Calculated properties

crystal & symmetry & system & functional & remark & result \\
\hline
Ga6NP4As & P3m1 & - & MACE-MPA-0 (machine-learned potential) & - & lowest optical phonon at the zone centre (negative if imaginary) 43.17 cm⁻¹ \\
tetragonal intermetallic Cu9AuSn2 & P4/mmm & - & BLYP & doubtful: it includes the strain energy of another functional's geometry & formation energy 0.18 eV per atom \\
rhombohedral ordered Hf0.75Zr0.25Fe2 & R3m & - & PET-OMat-S (machine-learned potential) & without LO-TO splitting & highest zone-center phonon frequency 337 cm⁻¹ \\
tetragonal GaIn3As3P & P4/mmm & - & r2SCAN meta-GGA & - & formation energy -0.09 eV per atom \\
In3AuAl3Ge2 & P-62m & -2.4% biaxial strain in the (10-10) plane & r2SCAN+SOC & - & density of states within about 0.2 eV of the Fermi level 0.317 states/eV per atom \\
tetragonal titanium niobium carbide (TiNb4C4) & I4/m & under uniaxial strain of +2% in the [110] direction, other dimensions fixed & HSE06 hybrid DFT & - & density of states within about 0.2 eV of the Fermi level 0.368 states/eV per atom \\
orthorhombic In3B3N4As2 & Amm2 & constrained to the Ga3B3N4As2 lattice & optB88-vdW & - & computed band gap 0.00 eV \\
marcasite FeS2 & - & uniaxially strained by +2.4% along [010] & GW (G₀W₀@PBE) & - & computed smallest direct gap 1.249 eV \\
tetragonal uranium silver antimonide (UAgSb2) & P4/nmm & - & PET-OMat-S (machine-learned potential) & without LO-TO splitting & highest zone-center phonon frequency 151 cm⁻¹ \\
monoclinic copper indium bromide (CuInBr4) & C2/m & -1.2% (100) biaxial strain & PET-MAD-S 1.6+D3(BJ) (machine-learned potential) & - & volume 25.9 Å³ per atom \\
tetragonal tantalum germanide (Ta7Ge) & I4/mmm & - & SOGGA11 & - & density of states within about 0.2 eV of the Fermi level 1.004 states/eV per atom \\
tetragonal sodium aluminum hydride (Na2AlH5) & P4/mmm & +3.6% (110) biaxial strain, out-of-plane dimension fixed & EV93 & - & mean electron effective mass 0.48 electron masses \\
C20H20S2 & P-1 & at 2 GPa & rVV10 & doubtful: two programs disagree under rVV10 & mean electron effective mass 2.10 electron masses \\
tetragonal strontium zirconium platinum antimonide (Sr2ZrPt3Sb4) & P-4m2 & +2.4% (001) biaxial strain & r2SCAN meta-GGA & - & lattice constant a 4.725 Å; lattice constant c 11.13 Å; density 8.947 g/cm³; mean distance to the nearest neighbour 2.889 Å; shortest distance from Pt to its first shell of neighbours 2.693 Å; longest distance from Pt to its first shell of neighbours 2.840 Å \\
AuCuSnTe3 & P21/m & - & SOGGA & - & density of states within about 0.4 eV of the Fermi level 0.448 states/eV per atom \\
tetragonal intermetallic TiTa4Fe5 & P4/mmm & -2.4% (001) biaxial strain & GGA-PBEsol & doubtful & net magnetic moment 0.34 μB per atom \\
DyHgPb & F-43m & - & PBEsol+U & - & density of states within about 0.2 eV of the Fermi level 2.859 states/eV per atom; mean Fermi velocity 1.048 10⁵ m/s; spin polarisation near the Fermi level -82.70 %; largest spin moment on one atom 4.538 μB \\
trigonal rubidium erbium vanadium oxide (Rb3ErV2O8) & P-3m1 & +2.4% (11-20) biaxial strain & GGA-PBEsol & not the ground state & volume 17.7 Å³ per atom \\
monoclinic intermetallic Ca4Ni4Ga & C2/m & - & MACE-MPA-0 (machine-learned potential) & - & bulk modulus 47 GPa \\
tetragonal intermetallic Mg4Pt3In & P4/mmm & - & r2SCAN-L & - & density of states within about 0.2 eV of the Fermi level 0.312 states/eV per atom \\
MgZn7S8 & I-42m & - & PET-OMat-S+D3(BJ) (machine-learned potential) & - & shear modulus (Hill average) 30.68 GPa; Young's modulus (Hill average) 80.81 GPa; elastic constant C11 97.83 GPa; elastic constant C12 61.39 GPa; elastic constant C13 61.16 GPa; elastic constant C33 98.44 GPa \\
HfPdMn & I4mm & - & BEEF-vdW & not the ground state & volume 17.1 Å³ per atom \\
PbGe3 & P-4m2 & - & DFT-LDA & - & density of states within about 0.2 eV of the Fermi level 0.106 states/eV per atom; shear modulus (Hill average) 28.97 GPa; Young's modulus (Hill average) 73.92 GPa; elastic constant C11 96.96 GPa; elastic constant C12 26.51 GPa; elastic constant C13 41.11 GPa \\
YCoF5 & C2/c & - & GGA-PBEsol & - & volume 14.4 Å³ per atom \\